* Zr2Si (dizirconium silicide) (I4/mcm), Zr_Si: PBEsol + dilute-defect thermodynamics with r2SCAN vibrations (remark: not checked against measurements) log10 of the equilibrium defect site fraction (per lattice site) at 400 °C, on-stoichiometry -20.3, base-10 logarithm of the equilibrium number of defects per lattice site at 400 °C in off-stoichiometric material with 0.2 at.% excess silicon -35.2, base-10 logarithm of the equilibrium number of defects per lattice site at 400 °C in off-stoichiometric material with 0.2 at.% excess zirconium -2.7
* AuAl2 (Fm-3m), interstitial Al, in an open site, not as a dumbbell, lowest such form found: PBEsol + dilute-defect thermodynamics with r2SCAN vibrations (remark: not checked against measurements) log10 of the equilibrium defect site fraction (per lattice site) at 400 °C, on-stoichiometry -10.2, base-10 logarithm of the equilibrium number of defects per lattice site at 400 °C in off-stoichiometric material with 0.2 at.% excess aluminum -7.9, base-10 logarithm of the equilibrium number of defects per lattice site at 400 °C in off-stoichiometric material with 0.2 at.% excess gold -12.5
* CuAl intermetallic (C2/m), Cu_Al, multiplicity 2, point symmetry C_2h, lattice angle β = 125°: r2SCAN + dilute-defect thermodynamics with r2SCAN vibrations (remark: not checked against measurements) log10 of the equilibrium defect site fraction (per lattice site) at 400 °C, on-stoichiometry -3.8, base-10 logarithm of the equilibrium number of defects per lattice site at 400 °C in off-stoichiometric material with 0.2 at.% excess aluminum -5.0, base-10 logarithm of the equilibrium number of defects per lattice site at 400 °C in off-stoichiometric material with 0.2 at.% excess copper -2.8
* Ni2Al3 (P-3m1), interstitial Ni, in an open site, not as a dumbbell, lowest such form found: RPBE + dilute-defect thermodynamics with r2SCAN vibrations (remark: not checked against measurements) log10 of the equilibrium defect site fraction (per lattice site) at 400 °C, on-stoichiometry -3.9, base-10 logarithm of the equilibrium number of defects per lattice site at 400 °C in off-stoichiometric material with 0.2 at.% excess aluminum -4.8, base-10 logarithm of the equilibrium number of defects per lattice site at 400 °C in off-stoichiometric material with 0.2 at.% excess nickel -2.5
* Al3Nb (niobium trialuminide) (I4/mmm), Nb_Al, Wyckoff multiplicity 2, site symmetry 4/mmm, D0_22 structure: RPBE + dilute-defect thermodynamics with r2SCAN vibrations (remark: not checked against measurements) log10 of the equilibrium defect site fraction (per lattice site) at 400 °C, on-stoichiometry -11.7, base-10 logarithm of the equilibrium number of defects per lattice site at 400 °C in off-stoichiometric material with 0.2 at.% excess aluminum -23.6, base-10 logarithm of the equilibrium number of defects per lattice site at 400 °C in off-stoichiometric material with 0.2 at.% excess niobium -2.7
* Al8Mo3 (C2/m), Al on Mo's site, site of multiplicity 2 and symmetry 2/m, cell with β = 101°: RPBE + dilute-defect thermodynamics with r2SCAN vibrations (remark: not checked against measurements) log10 of the equilibrium defect site fraction (per lattice site) at 400 °C, on-stoichiometry -20.3, base-10 logarithm of the equilibrium number of defects per lattice site at 400 °C in off-stoichiometric material with 0.2 at.% excess aluminum -10.6, base-10 logarithm of the equilibrium number of defects per lattice site at 400 °C in off-stoichiometric material with 0.2 at.% excess molybdenum -29.0
* Al3Hf intermetallic (I4/mmm), Vac_Hf, D0₂₂ phase: r2SCAN + dilute-defect thermodynamics with r2SCAN vibrations (remark: this method missed its lab check on diffusion in compounds) log10 of the equilibrium defect site fraction (per lattice site) at 400 °C, on-stoichiometry -15.5, base-10 logarithm of the equilibrium number of defects per lattice site at 400 °C in off-stoichiometric material with 0.2 at.% excess aluminum -5.7, base-10 logarithm of the equilibrium number of defects per lattice site at 400 °C in off-stoichiometric material with 0.2 at.% excess hafnium -19.5
* Cu2Al3 (P-3m1), Cu on Al's site, site of multiplicity 1 and symmetry -3m.: RPBE + dilute-defect thermodynamics with r2SCAN vibrations (remark: not checked against measurements) log10 of the equilibrium defect site fraction (per lattice site) at 400 °C, on-stoichiometry -2.1, base-10 logarithm of the equilibrium number of defects per lattice site at 400 °C in off-stoichiometric material with 0.2 at.% excess aluminum -2.2, base-10 logarithm of the equilibrium number of defects per lattice site at 400 °C in off-stoichiometric material with 0.2 at.% excess copper -2.1
* ScAl intermetallic (Pm-3m), Sc_i, Sc-Sc dumbbell on the Sc site, approximately along ⟨101⟩: r2SCAN + dilute-defect thermodynamics with r2SCAN vibrations (remark: not checked against measurements) log10 of the equilibrium defect site fraction (per lattice site) at 400 °C, on-stoichiometry -28.3, base-10 logarithm of the equilibrium number of defects per lattice site at 400 °C in off-stoichiometric material with 0.2 at.% excess aluminum -30.1, base-10 logarithm of the equilibrium number of defects per lattice site at 400 °C in off-stoichiometric material with 0.2 at.% excess scandium -26.6
* Re2Al (I4/mmm), Re vacancy: PBEsol + dilute-defect thermodynamics with r2SCAN vibrations (remark: the same calculation in r2SCAN missed its lab check on diffusion in compounds) log10 of the equilibrium defect site fraction (per lattice site) at 400 °C, on-stoichiometry -19.5, base-10 logarithm of the equilibrium number of defects per lattice site at 400 °C in off-stoichiometric material with 0.2 at.% excess aluminum -17.0, base-10 logarithm of the equilibrium number of defects per lattice site at 400 °C in off-stoichiometric material with 0.2 at.% excess rhenium -21.9
* ScSi (scandium monosilicide) (Cmcm), Si_Sc: PBEsol + dilute-defect thermodynamics with r2SCAN vibrations (remark: not checked against measurements) log10 of the equilibrium defect site fraction (per lattice site) at 400 °C, on-stoichiometry -17.8, base-10 logarithm of the equilibrium number of defects per lattice site at 400 °C in off-stoichiometric material with 0.2 at.% excess scandium -44.6, base-10 logarithm of the equilibrium number of defects per lattice site at 400 °C in off-stoichiometric material with 0.2 at.% excess silicon -2.7
* Mo5Si3 (I4/mcm), Mo on Si's site, site of multiplicity 8 and symmetry m.2m: PBEsol + dilute-defect thermodynamics with r2SCAN vibrations (remark: not checked against measurements) log10 of the equilibrium defect site fraction (per lattice site) at 400 °C, on-stoichiometry -9.0, base-10 logarithm of the equilibrium number of defects per lattice site at 400 °C in off-stoichiometric material with 0.2 at.% excess molybdenum -2.7, base-10 logarithm of the equilibrium number of defects per lattice site at 400 °C in off-stoichiometric material with 0.2 at.% excess silicon -15.3
* Al5W intermetallic (P6_322), Vac_W: r2SCAN + dilute-defect thermodynamics with r2SCAN vibrations (remark: this method missed its lab check on diffusion in compounds) log10 of the equilibrium defect site fraction (per lattice site) at 400 °C, on-stoichiometry -15.0, base-10 logarithm of the equilibrium number of defects per lattice site at 400 °C in off-stoichiometric material with 0.2 at.% excess aluminum -8.3, base-10 logarithm of the equilibrium number of defects per lattice site at 400 °C in off-stoichiometric material with 0.2 at.% excess tungsten -23.0
* Ru2Al3 intermetallic (I4/mmm), Vac_Ru: PBEsol + dilute-defect thermodynamics with r2SCAN vibrations (remark: the same calculation in r2SCAN missed its lab check on diffusion in compounds; uses lower magnetic states in which it wasn't relaxed) log10 of the equilibrium defect site fraction (per lattice site) at 400 °C, on-stoichiometry -14.8, base-10 logarithm of the equilibrium number of defects per lattice site at 400 °C in off-stoichiometric material with 0.2 at.% excess aluminum -7.9, base-10 logarithm of the equilibrium number of defects per lattice site at 400 °C in off-stoichiometric material with 0.2 at.% excess ruthenium -21.6
* Zr4Al3 (P6/mmm), interstitial Al, Al-Zr dumbbell on Zr's site, oriented about ⟨120⟩: RPBE + dilute-defect thermodynamics with r2SCAN vibrations (remark: not checked against measurements) log10 of the equilibrium defect site fraction (per lattice site) at 400 °C, on-stoichiometry -26.7, base-10 logarithm of the equilibrium number of defects per lattice site at 400 °C in off-stoichiometric material with 0.2 at.% excess aluminum -22.8, base-10 logarithm of the equilibrium number of defects per lattice site at 400 °C in off-stoichiometric material with 0.2 at.% excess zirconium -30.7
* RuAl (ruthenium monoaluminide) (Pm-3m), Vac_Ru: PBEsol + dilute-defect thermodynamics with r2SCAN vibrations (remark: the same calculation in r2SCAN missed its lab check on diffusion in compounds; uses lower magnetic states in which it wasn't relaxed) log10 of the equilibrium defect site fraction (per lattice site) at 400 °C, on-stoichiometry -11.2, base-10 logarithm of the equilibrium number of defects per lattice site at 400 °C in off-stoichiometric material with 0.2 at.% excess aluminum -8.5, base-10 logarithm of the equilibrium number of defects per lattice site at 400 °C in off-stoichiometric material with 0.2 at.% excess ruthenium -13.9
* Al2Sc (Fd-3m), interstitial Al, Al-Al dumbbell on Al's site, oriented about ⟨01-1⟩: r2SCAN + dilute-defect thermodynamics with r2SCAN vibrations (remark: not checked against measurements) log10 of the equilibrium defect site fraction (per lattice site) at 400 °C, on-stoichiometry -27.7, base-10 logarithm of the equilibrium number of defects per lattice site at 400 °C in off-stoichiometric material with 0.2 at.% excess aluminum -25.0, base-10 logarithm of the equilibrium number of defects per lattice site at 400 °C in off-stoichiometric material with 0.2 at.% excess scandium -30.5
* PdSi (palladium monosilicide) (Pnma), Vac_Pd: PBEsol + dilute-defect thermodynamics with r2SCAN vibrations (remark: the same calculation in r2SCAN missed its lab check on diffusion in compounds) log10 of the equilibrium defect site fraction (per lattice site) at 400 °C, on-stoichiometry -7.5, base-10 logarithm of the equilibrium number of defects per lattice site at 400 °C in off-stoichiometric material with 0.2 at.% excess palladium -11.9, base-10 logarithm of the equilibrium number of defects per lattice site at 400 °C in off-stoichiometric material with 0.2 at.% excess silicon -3.4
* Al (aluminium) (Fm-3m), Vac_Al: RPBE + dilute-defect thermodynamics with r2SCAN vibrations (remark: the same calculation in r2SCAN missed its lab check on diffusion in compounds, but not in pure metals) log₁₀ of the thermal-equilibrium defect concentration at 400 °C, in defects per lattice site -4.3
* NiAl (nickel monoaluminide) (Pm-3m), Al_i, Al-Al dumbbell on the Al site, approximately along ⟨01-1⟩: PBEsol + dilute-defect thermodynamics with r2SCAN vibrations (remark: not checked against measurements) log10 of the equilibrium defect site fraction (per lattice site) at 400 °C, on-stoichiometry -37.4, base-10 logarithm of the equilibrium number of defects per lattice site at 400 °C in off-stoichiometric material with 0.2 at.% excess aluminum -34.4, base-10 logarithm of the equilibrium number of defects per lattice site at 400 °C in off-stoichiometric material with 0.2 at.% excess nickel -38.8
* Pd2Si (P-62m), Si on Pd's site, site of multiplicity 3 and symmetry m2m, lowest such form found: RPBE + dilute-defect thermodynamics with r2SCAN vibrations (remark: not checked against measurements; the vibrations may not be converged with the k-points; the crystal distorts easily, so it may depend on the cell; may be far off, as the crystal is nearly unstable) log10 of the equilibrium defect site fraction (per lattice site) at 400 °C, on-stoichiometry -15.9, base-10 logarithm of the equilibrium number of defects per lattice site at 400 °C in off-stoichiometric material with 0.2 at.% excess palladium -23.7, base-10 logarithm of the equilibrium number of defects per lattice site at 400 °C in off-stoichiometric material with 0.2 at.% excess silicon -6.7
* Al2La intermetallic (Fd-3m), Vac_La: PBEsol + dilute-defect thermodynamics with r2SCAN vibrations (remark: the same calculation in r2SCAN missed its lab check on diffusion in compounds) log10 of the equilibrium defect site fraction (per lattice site) at 400 °C, on-stoichiometry -12.2, base-10 logarithm of the equilibrium number of defects per lattice site at 400 °C in off-stoichiometric material with 0.2 at.% excess aluminum -6.6, base-10 logarithm of the equilibrium number of defects per lattice site at 400 °C in off-stoichiometric material with 0.2 at.% excess lanthanum -19.0
* RhSi (rhodium monosilicide) (P2_13), Vac_Si: r2SCAN + dilute-defect thermodynamics with r2SCAN vibrations (remark: this method missed its lab check on diffusion in compounds) log10 of the equilibrium defect site fraction (per lattice site) at 400 °C, on-stoichiometry -7.9, base-10 logarithm of the equilibrium number of defects per lattice site at 400 °C in off-stoichiometric material with 0.2 at.% excess rhodium -2.5, base-10 logarithm of the equilibrium number of defects per lattice site at 400 °C in off-stoichiometric material with 0.2 at.% excess silicon -13.3
* Pt2Si (diplatinum silicide) (I4/mmm), Vac_Pt: PBEsol + dilute-defect thermodynamics with r2SCAN vibrations (remark: the same calculation in r2SCAN missed its lab check on diffusion in compounds) log10 of the equilibrium defect site fraction (per lattice site) at 400 °C, on-stoichiometry -10.0, base-10 logarithm of the equilibrium number of defects per lattice site at 400 °C in off-stoichiometric material with 0.2 at.% excess platinum -13.9, base-10 logarithm of the equilibrium number of defects per lattice site at 400 °C in off-stoichiometric material with 0.2 at.% excess silicon -4.3